When FeCo9Pt2 [P3m1] is calculated with HSE06 (remark: doubtful: the cell isn't fully relaxed), the formation energy is -0.19 eV/atom.
When SrAgSb [P-6m2] is calculated with PET-MAD-S 1.6 (machine-learned potential), the formation energy is -0.86 eV/atom.